Computed values

Formula  Symmetry  Method  E_mix (ref. InGaP₂ and InGaAs₂, both I4̄2d) [meV/atom]
AsGaInP  Cc  PET-OMAD-S (machine-learned potential)  1.055